Simulation summary

We ran HSE06 on tetragonal Au2CuIn in P4/mmm and found that its density of states N(E) averaged over approximately E_F ± 0.2 eV is 0.231 states/eV per atom and its Fermi velocity averaged over the Fermi surface is 14.24 10⁵ m/s.